| Compound | Symmetry | System | Theory | Remark | Result |
|---|---|---|---|---|---|
| a-InGaZnO4 | - | O atom (neighbours Ga at 2.03 Å (which has 5 O), Zn at 2.06 Å (4 O), In at 2.09 Å (5 O), In at 2.32 Å (6 O); 2.78 Å from the defect) at an O vacancy holding one H (charge +1; as H on metal; the missing O was bonded to 1 In, 1 Ga and 2 Zn; nearest metals Ga at 1.9 Å, In at 2.3 Å, Zn at 2.6 Å, Zn at 3.1 Å and In at 3.6 Å) | LAK on r²SCAN geometries | such values missed their lab check; a learned potential made the glass; includes a lasting rearrangement of the glass | nuclear quadrupole coupling constant C_Q of ¹⁷O -2.21 MHz; asymmetry ηQ of the quadrupole coupling tensor 0.48 |
| TaN (tantalum nitride) | P-62m | F bound to the N vacancy, nearest neighbors of F: 5 Ta | r²SCAN | not checked against measurements | vacancy trapping energy of interstitial fluorine neglecting zero-point energy (positive when trapping is favorable) 0.18 eV; ZPE-corrected binding energy of interstitial fluorine to the vacancy (positive for attraction) 0.23 eV |
| amorphous SiO2 with 4.1 OH per 100 Å² of surface | - | RuO4 adsorbed on a full inhibitor layer of butanoic acid (bound by nPrCOOH + OH* → C4H7O2* + H2O; 3.4 per nm²), less one molecule per cell,, cell footprint 1.45 nm², gas pressure set to 10 Pa | transition-state theory on r²SCAN+rVV10 | not checked against measurements; one patch of a glass that a learned potential made; the slab has a lower form; with estimated vibrations | log10 θ_mol,eq (fractional, non-reactive) at 250 °C -6.7 |
| 1H-WSe2 monolayer, free-standing, with two side-by-side Se vacancies in the upper Se plane and one Ni atom | - | initial adsorption site, atom arriving from below | r²SCAN+rVV10 | this method missed its lab check | h above the central plane of the sheet -2.59 angstrom |
| zinc-blende GaAs | F-43m | interstitial As, charge 0, spin 1/2, about Cs symmetry, nucleus: As with 4 Ga at 2.43 to 2.48 Å, 4.63 Å from the atom with the most spin, mean of 2 alike | DD-PBE0 on HSE06 geometries | the isotropic part lacks core polarization | A_iso(⁷⁵As) 112 MHz; ⁷⁵As anisotropic hyperfine constant b (A∥ = a + 2b) 12.0 MHz |
| amorphous InGaZnO_x (In/Ga/Zn molar ratio 1/4/1) | - | O atom (bonded to 3 Ga; 3.55 Å from the defect) at interstitial H (charge -1; as a hydroxyl; nearest metals Ga at 2.4 Å, In at 2.4 Å, Ga at 2.6 Å, Ga at 2.7 Å and Ga at 3.3 Å) | r²SCAN | not checked against measurements; a learned potential made the glass; metals trap two of the electrons, and in HSE06 such forms are almost never as stable as charge +1; includes a lasting rearrangement of the glass; without the cell's charged background, about 0.2 eV higher per unit of positive charge; with the core hole its sign may differ | initial-state O 1s binding energy relative to the average for oxygen in the defect-free film -0.69 eV; O 1s binding energy shift in the initial-state approximation, relative to the same atom without the defect -0.13 eV |
| C2H4* → 2 CH2* on Co(0001) | - | - | rev-vdW-DF2 | not checked against measurements | ΔE_rxn (species adsorbed separately) 0.48 eV |
| amorphous InGaZnO_x (In/Ga/Zn molar ratio 2/3/1) | - | Zn atom (neighbours O at 1.93, 1.95, 1.95 and 2.29 Å; H at 1.75 Å; nearest metal Ga at 2.88 Å; 1.75 Å from the defect) at interstitial H (charge 0; as H on metal; nearest metals Zn at 1.8 Å, Ga at 2.2 Å, In at 2.5 Å, Ga at 3.2 Å and Ga at 3.4 Å) | HSE06 on r²SCAN geometries | a learned potential made the glass; the structure isn't a minimum in HSE06; this form is never the stable one in HSE06 | s-orbital spin population in the atom's PAW sphere -0.008 electrons; p-orbital spin population in the atom's PAW sphere 0.004 electrons; d-orbital spin population in the atom's PAW sphere 0.040 electrons |